{"compound": "luzonite Ga3AlAs4", "space_group": "P-43m", "system": "F on As's site, an ordered alloy", "method": "HSE06", "distance from the F atom to its nearest neighbour, Al (charge +2) [Å]": 1.73, "displacement of the F atom from the lattice site (charge +2) [Å]": 0.62, "distance from the F atom to its nearest neighbour, Al (charge 0) [Å]": 1.78, "displacement of the F atom from the lattice site (charge 0) [Å]": 1.21, "distance from the F atom to its nearest neighbour, Al (charge -2) [Å]": 1.69, "displacement of the F atom from the lattice site (charge -2) [Å]": 1.19}